DFT results

We ran GGA-PBEsol on PdRhIn₂ (#225) and found that its compression modulus is 156 GPa.

When HfIn₂Sn (#119) is calculated with HSE, the compression modulus is 83 GPa.

We ran SevenNet-0 (machine-learned potential) on Cd₅HgSe₄Te₂ (#156) and found that its compression modulus is 39 GPa.

We ran PET-OMAD-S (machine-learned potential) on ordered Ga₀.₈Al₀.₂P (#82) and found that its compression modulus is 79 GPa.

We ran HSE on TiAuZnGa (#47) and found that its compression modulus is 128 GPa.

When Na₂LiSb (#216) is calculated with MACE-MPA-0 (machine-learned potential), the compression modulus is 29 GPa.

We ran HSE on CsAg₂YCl₆ (#148) and found that its compression modulus is 14 GPa.

When ZnInGaHfN₄ (#6) is calculated with PET-OMAD-S (machine-learned potential), the compression modulus is 146 GPa.

We ran PET-OMAD-S (machine-learned potential) on GaAl₂B₂N₅ (#44) and found that its compression modulus is 246 GPa.

When K₂Rb₂SeSO₆ (#156) is calculated with GGA-PBEsol, the compression modulus is 26 GPa.

We ran MACE-MPA-0 (machine-learned potential) on W2GeSi3 (Cm) and found that its compression modulus is 273 GPa.

When RbInGeBr₆ (#149) is calculated with PET-OMat-S (machine-learned potential), the compression modulus is 11 GPa.

When CaMg₂In₂N₄ (#8) is calculated with PET-MAD-S 1.6 (machine-learned potential), the compression modulus is 102 GPa.

We ran PET-OMat-S (machine-learned potential) on TiAgAl₂ (#225) and found that its compression modulus is 98 GPa.

When zinc-blende indium monophosphide (#216) is calculated with AFQMC, the compression modulus is 77 GPa. As measured, InP (F-43m) has a bulk modulus of 72.7 GPa.

When In7NP6 (R3m) is calculated with SevenNet-l3i5 (machine-learned potential), the compression modulus is 63 GPa.